Computed values

With DFT (PBE), we obtain for Pb(Sn) (next to 4 Sn) in ordered Si0.5Sn0.5 (space group P3m1) (1 out of 12) a DOS near E_F (about ±0.4 eV) of 0.190 states/eV per atom.

With DFT-LDA, we obtain for TiMo3Fe8 (space group P3m1) a DOS near E_F (about ±0.4 eV) of 1.399 states/eV per atom.

With DFT (PBE), we obtain for O(C) (next to 6 Ta) in AlTaHfC (space group P-3m1) (1 out of 8) a DOS near E_F (about ±0.4 eV) of 0.358 states/eV per atom.

Calculations on Pt substituting for Ni in RuNiAl2 (space group Fm-3m) (1 in 8) with rev-vdW-DF2 yield a DOS near E_F (about ±0.4 eV) of 0.370 states/eV per atom.